trigonal GaZn2Sc3 in #164
functional: PBEsol
remark: without LO-TO splitting
top zone-centre optical mode: 239 1/cm

triclinic ordered CaAs0.25P2.75 in #1, (100) in-plane biaxial strain of -2%
functional: PBEsol
remark: without LO-TO splitting
top zone-centre optical mode: 459 1/cm